First-principles data

Formula & Space group & System & measured & Theory & Remark & Result \\
\hline
MnFe$_3$PtNi$_3$ & Imm2, orthorhombic & - & - & PBEsol & - & E$_{form}$ -0.06 eV per atom \\
Zr$_7$W$_6$O$_{30}$ & P3, trigonal & - & - & r2SCAN+rVV10 & - & cell volume per atom 13.7 Å^3/atom \\
MgTaOs$_2$ & P4/mmm, tetragonal & - & - & PBEsol+SOC & - & bulk modulus B 210 GPa \\
La$_2$SbSe & R$\bar{3}$m, rhombohedral & - & - & AM05 & - & electronic density of states near the Fermi level (within about 0.4 eV) 0.435 states/eV per atom \\
WNi$_7$ & P$\bar{6}$m2, hexagonal & - & - & MS-B86bl & - & electronic density of states near the Fermi level (within about 0.2 eV) 0.972 states/eV per atom \\
La$_2$OsRhSi$_4$ & Amm2, orthorhombic & -2% [100] uniaxial strain & - & r²SCAN & - & cell volume per atom 18.9 Å^3/atom \\
Ni$_2$GeSi & Pmc2$_1$, orthorhombic & - & - & WC & - & electronic density of states near the Fermi level (within about 0.2 eV) 0.297 states/eV per atom \\
SnGe & C2/m, monoclinic & - & - & PBEsol & - & cell volume per atom 22.6 Å^3/atom \\
HfZr$_2$CoNi$_2$Al$_3$ & Amm2, orthorhombic & +1% isotropic strain within the (001) plane & - & HSE06 & - & calculated band gap 0.00 eV \\
BaMn$_2$Ge$_2$ & I4/mmm, tetragonal & NSP calculation & - & vdW-DF2 & - & electronic density of states near the Fermi level (within about 0.4 eV) 1.711 states/eV per atom; total energy relative to the ferromagnetically initialized calculation 467.4 meV per Mn atom \\
BaCaSn2O6 & Amm2 & - & - & r²SCAN & - & D$_{calc}$ 6.216 g/cm^3; mean distance to the closest neighbouring atom 2.154 Å; length of lattice vector a 8.149 Å; lattice parameter b 5.764 Å; lattice constant c 5.810 Å; average of the 6 shortest interatomic distances from the Sn site 2.045 Å \\
Cd$_7$HgSeTe$_7$ & R3m, rhombohedral & - & - & r²SCAN & - & D$_{calc}$ 5.901 g/cm^3; mean distance to the closest neighbouring atom 2.805 Å; length of lattice vector a 4.604 Å; lattice constant c 90.11 Å; average of the 4 shortest interatomic distances from the Hg site 2.836 Å \\
Bi2S3 & P31c & - & - & LDA & doubtful & harmonic average of the effective mass of holes over crystal directions 1.122 m₀ \\
LaYAl$_2$O$_6$ & Imm2, orthorhombic & under 12 GPa & - & vdW-DF-cx & - & average electron effective mass 0.73 m₀ \\
GdLiS$_2$ & R$\bar{3}$m, rhombohedral & lattice fixed to that of GdInS$_2$ & - & PBEsol+U+SOC & - & highest spin moment of any atom 6.833 μ_B; maximum absolute local orbital moment 0.006 μ_B \\
FePd5Sb & P4/mmm & -0.75% uniaxial strain along [110] & - & PBEsol & - & length of lattice vector a 3.899 Å; lattice constant c 7.353 Å; D$_{calc}$ 10.54 g/cm^3; mean distance to the closest neighbouring atom 2.670 Å; minimum first-shell distance around Sb 2.657 Å; maximum distance from Sb to its first-shell neighbors 2.657 Å \\
Li$_8$Ge & I4/mmm, tetragonal & - & - & r2SCAN+rVV10 & doubtful: it includes the strain energy of another functional's geometry & E$_{form}$ -0.15 eV per atom \\
HfTiCr$_4$ & Pmma, orthorhombic & - & - & HSE06 & - & cell volume per atom 13.7 Å^3/atom \\
LaRu$_2$FeO$_6$ & R3, rhombohedral & +1.2% isotropic strain within the (0001) plane & - & SevenNet-l3i5 (machine-learned potential) & - & E(ε) − E(0) 2.375 meV/atom; mean in-plane normal stress in the tension-positive convention 2.772 GPa \\
InSnBi & Pnma, orthorhombic & - & - & PBEsol & - & E$_{form}$ 0.03 eV per atom \\
Cr2Se3 & P-31c & +1% biaxial strain in the (0001) plane & - & PET-OMat-S (machine-learned potential) & - & E(ε) − E(0) 1.448 meV/atom; mean in-plane normal stress in the tension-positive convention 1.144 GPa \\
Nb2CoSb & P21/m & - & - & PBEsol & - & cell volume per atom 17.1 Å^3/atom \\
germanium diselenide & I$\bar{4}$2d, tetragonal & under 8 GPa & GeSe2 (amorphous) at ambient pressure: optical gap 2.18 eV (298 K, Tauc gap) & r2SCANh & - & calculated band gap 1.49 eV \\
ThCuPO & P4/nmm, tetragonal & +2% isotropic strain within the (110) plane & - & WC & - & calculated band gap 0.00 eV \\
SrCu$_2$O$_2$ & I4$_1$/amd, tetragonal & +1.5% isotropic strain within the (110) plane & - & r²SCAN & - & E(ε) − E(0) 2.762 meV/atom \\
RuAl$_4$Ni$_5$ & P3m1, trigonal & - & - & PET-OMat-S (machine-learned potential) & without LO-TO splitting & top zone-centre optical mode 362 1/cm \\
SrCuAs & I4$_1$md, tetragonal & lattice fixed to that of BaCuAs & - & TASK & - & calculated band gap 0.46 eV \\
SrCu$_3$Si$_4$O$_{12}$ & Im$\bar{3}$, cubic & - & - & B3PW91 & - & calculated band gap 4.02 eV \\
FeCoPdNi & P2/m, monoclinic & - & - & SevenNet-l3i5 (machine-learned potential) & - & lowest optical-branch frequency at the BZ center (negative for an imaginary mode) -64.89 1/cm \\
Ni4Ag5 & I4/mmm & on the lattice of Ni4Cu5 & - & MACE-MPA-0 (machine-learned potential) & - & G$_{VRH}$ 114.7 GPa; E$_{VRH}$ 315.7 GPa; c$_{11}$ 609.8 GPa; c$_{12}$ 260.1 GPa; c$_{13}$ 397.6 GPa; c$_{33}$ 508.6 GPa \\
MgC2 & P42/mnm & +1.5% biaxial strain in the (110) plane & - & PBEsol & - & average electron effective mass 0.43 m₀ \\
Sc$_8$AsPBi$_6$ & Immm, orthorhombic & -1% isotropic strain within the (100) plane & - & BEEF-vdW & - & electronic density of states near the Fermi level (within about 0.4 eV) 0.295 states/eV per atom; E(ε) − E(0) 1.914 meV/atom; mean in-plane normal stress in the tension-positive convention -1.185 GPa \\